First-principles data

## Zn2SeTe (P-4m2), +2% uniaxial strain along [001]
r2SCAN+rVV10 results
conduction-band effective mass: 0.12 m_0